DFT results

Q: What does transition-state theory on rev-vdW-DF2//r²SCAN+rVV10 (no better than guessing on published processes) give for the initial uptake of (cyclopentadienyl)tris(dimethylamido)hafnium after the inhibitor 1-octanethiol (100 Pa; a full layer wherever it stays) on clean Cu(111) surface versus an a-SiO$_{2}$ surface with 4.1 OH groups per nm² (10 Pa precursor partial pressure) (remark: this method missed its lab check on sticking probabilities; first steps on ideal surfaces, not a film's selectivity; one patch of a glass that a learned potential made; the slab has a lower form; this approach missed its lab check on selectivity; uptake on Cu(111) is rough)?
A: The log10 of the Cu(111)/SiO$_{2}$ uptake rate ratio at 150 °C is -55.1 and the log10 of the Cu(111)/SiO$_{2}$ uptake rate ratio at 250 °C is -45.8.